Calculated properties

## wulfenite (PbMoO4) [I41/a]
derived from a search for surface states (r2SCAN) results
remark: may differ on a face or cut of like energy
semi-local surface gap normalised to the bulk value, E$_{g}$,surf/E$_{g}$,bulk: 96 %

## In$_{2}$GeS$_{4}$ [C2/m, #12]
derived from a search for surface states (r2SCAN) results
semi-local surface gap normalised to the bulk value, E$_{g}$,surf/E$_{g}$,bulk: 100 %

## pyrochlore erbium stannate
derived from a search for surface states (r2SCAN) results
remark: may differ on a face or cut of like energy; a learned potential puts a cut that couldn't be used 0.37 J/m² lower; 4f levels left out
semi-local surface gap normalised to the bulk value, E$_{g}$,surf/E$_{g}$,bulk: 21 %

## Cu2CdSiSe2S2 [C2]
derived from a search for surface states (r2SCAN) results
semi-local surface gap normalised to the bulk value, E$_{g}$,surf/E$_{g}$,bulk: 100 %

## SrCd$_{2}$P$_{2}$ [P-3m1, #164]
derived from a search for surface states (r2SCAN+rVV10) results
remark: may differ on a face or cut of like energy
semi-local surface gap normalised to the bulk value, E$_{g}$,surf/E$_{g}$,bulk: 100 %

## Ti$_{3}$GeO$_{8}$ [C222, #21]
derived from a search for surface states (r2SCAN) results
remark: may differ on a face or cut of like energy
semi-local surface gap normalised to the bulk value, E$_{g}$,surf/E$_{g}$,bulk: 92 %

## AgCdAlTe$_{3}$ [Cm, #8]
derived from a search for surface states (r2SCAN+rVV10) results
semi-local surface gap normalised to the bulk value, E$_{g}$,surf/E$_{g}$,bulk: 100 %

## orthorhombic lanthanum yttrium oxide
derived from a search for surface states (r2SCAN) results
remark: may differ on a face or cut of like energy
semi-local surface gap normalised to the bulk value, E$_{g}$,surf/E$_{g}$,bulk: 72 %

## SrPrCuSe3 [Pnma]
derived from a search for surface states (r2SCAN) results
remark: may differ on a face or cut of like energy; 4f levels left out
semi-local surface gap normalised to the bulk value, E$_{g}$,surf/E$_{g}$,bulk: 36 %

## La2S3 [Pnma]
derived from a search for surface states (r2SCAN+rVV10) results
semi-local surface gap normalised to the bulk value, E$_{g}$,surf/E$_{g}$,bulk: 100 %

## BaMg$_{3}$GeN$_{4}$ [P-1, #2]
derived from a search for surface states (r2SCAN) results
remark: may differ on a face or cut of like energy
semi-local surface gap normalised to the bulk value, E$_{g}$,surf/E$_{g}$,bulk: 57 %

## scheelite-type silver pertechnetate
derived from a search for surface states (r2SCAN) results
remark: may differ on a face or cut of like energy
semi-local surface gap normalised to the bulk value, E$_{g}$,surf/E$_{g}$,bulk: 96 %

## Pb$_{2}$TeSe [R-3m, #166]
derived from a search for surface states (r2SCAN+rVV10) results
semi-local surface gap normalised to the bulk value, E$_{g}$,surf/E$_{g}$,bulk: 100 %

## GaAlAsP [I212121]
derived from a search for surface states (r2SCAN) results
remark: may differ on a face or cut of like energy
semi-local surface gap normalised to the bulk value, E$_{g}$,surf/E$_{g}$,bulk: 75 %

## PbSb2O6-type strontium metaantimonate
derived from a search for surface states (r2SCAN) results
remark: may differ on a face or cut of like energy
semi-local surface gap normalised to the bulk value, E$_{g}$,surf/E$_{g}$,bulk: 92 %

## Ca$_{2}$ZnN$_{2}$ [I4/mmm, #139]
derived from a search for surface states (r2SCAN) results
semi-local surface gap normalised to the bulk value, E$_{g}$,surf/E$_{g}$,bulk: 100 %